First-principles data

Formula	Symmetry	Functional	Result
Pd6Ag5Au	Cmmm	r²SCAN	mean Bader basin volume (Pd) 16.2 Å³; mean Bader basin volume (Ag) 15.4 Å³; mean Bader basin volume (Au) 17.9 Å³
C15H16O4S	P-1, No. 2	r²SCAN+rVV10	mean Bader basin volume (C) 10.2 Å³; mean Bader basin volume (H) 6.6 Å³; mean Bader basin volume (O) 16.3 Å³; mean Bader basin volume (S) 5.7 Å³
Mg2Rh5GaB2	P4/mbm, No. 127	r²SCAN	mean Bader basin volume (Mg) 5.3 Å³; mean Bader basin volume (Rh) 18.0 Å³; mean Bader basin volume (Ga) 11.6 Å³; mean Bader basin volume (B) 7.3 Å³
CaGeAs	P4/nmm	r²SCAN	mean Bader basin volume (Ca) 13.9 Å³; mean Bader basin volume (Ge) 24.7 Å³; mean Bader basin volume (As) 34.2 Å³
ScZr	C2/m, No. 12	r²SCAN	mean Bader basin volume (Sc) 15.2 Å³; mean Bader basin volume (Zr) 32.5 Å³
Cs2Co3S4	Ibam, No. 72	r²SCAN	mean Bader basin volume (Cs) 34.2 Å³; mean Bader basin volume (Co) 12.8 Å³; mean Bader basin volume (S) 28.5 Å³
Sr2Rh3PtAs4	P-4m2, No. 115	r²SCAN	mean Bader basin volume (Sr) 17.4 Å³; mean Bader basin volume (Rh) 19.3 Å³; mean Bader basin volume (Pt) 22.1 Å³; mean Bader basin volume (As) 19.0 Å³
Ba5Sr2Zn	Pbam, No. 55	r²SCAN	mean Bader basin volume (Ba) 57.2 Å³; mean Bader basin volume (Sr) 49.1 Å³; mean Bader basin volume (Zn) 54.4 Å³
FeRh2Pt5	Fmmm, No. 69	r²SCAN	mean Bader basin volume (Fe) 9.8 Å³; mean Bader basin volume (Rh) 13.8 Å³; mean Bader basin volume (Pt) 16.1 Å³
BaIrV2O8	P-3	r²SCAN	mean Bader basin volume (Ba) 24.3 Å³; mean Bader basin volume (Ir) 11.8 Å³; mean Bader basin volume (V) 7.8 Å³; mean Bader basin volume (O) 15.6 Å³
EuIBr	Pnma	r²SCAN+rVV10	mean Bader basin volume (Eu) 21.3 Å³; mean Bader basin volume (I) 42.7 Å³; mean Bader basin volume (Br) 31.8 Å³
Sc3MgIr8	P3m1	r²SCAN	mean Bader basin volume (Sc) 10.6 Å³; mean Bader basin volume (Mg) 5.8 Å³; mean Bader basin volume (Ir) 20.0 Å³
NbRhSi	Pnma, No. 62	r²SCAN	mean Bader basin volume (Nb) 13.8 Å³; mean Bader basin volume (Rh) 17.2 Å³; mean Bader basin volume (Si) 12.9 Å³
La2ScPt7P3	I-4m2, No. 119	r²SCAN	mean Bader basin volume (La) 19.3 Å³; mean Bader basin volume (Sc) 9.5 Å³; mean Bader basin volume (Pt) 20.1 Å³; mean Bader basin volume (P) 14.6 Å³
C18H10Cd2N4O12	C2/m	r²SCAN+rVV10	mean Bader basin volume (Cd) 14.3 Å³; mean Bader basin volume (C) 8.3 Å³; mean Bader basin volume (O) 16.1 Å³; mean Bader basin volume (N) 14.0 Å³; mean Bader basin volume (H) 4.1 Å³
Pd6ZnBi	P4/mmm, No. 123	r²SCAN	mean Bader basin volume (Pd) 16.2 Å³; mean Bader basin volume (Zn) 11.5 Å³; mean Bader basin volume (Bi) 18.2 Å³